{"compound": "sodium hexathiohypodiphosphate", "space_group": "C2/m", "method": "hybrid DFT (HSE06)", "magnetic moment [μB per atom]": 0.0}
{"compound": "Tb2RuGe2", "space_group": "C2/m", "method": "DFT (PBE)", "remark": "4f moments left out", "magnetic moment [μB per atom]": 0.0}
{"compound": "AcPo", "space_group": "Pm-3m", "method": "DFT (PBE)", "magnetic moment [μB per atom]": 0.1}
{"compound": "Rb2SbCl6", "space_group": "Fm-3m", "method": "r²SCAN+rVV10", "magnetic moment [μB per atom]": 0.0}
{"compound": "Cd5I8Br2", "space_group": "I-4", "method": "DFT (PBE)", "magnetic moment [μB per atom]": 0.0}
{"compound": "Fe8P", "space_group": "R-3", "method": "DFT (r2SCAN)", "magnetic moment [μB per atom]": 2.3}
{"compound": "NaGdBr3Cl", "space_group": "P-1", "method": "r²SCAN+rVV10", "remark": "the magnetic order is undecided", "magnetic moment [μB per atom]": 1.2}
{"compound": "TlMn3CrO8", "space_group": "R-3m", "method": "DFT (r2SCAN)", "magnetic moment [μB per atom]": 0.0}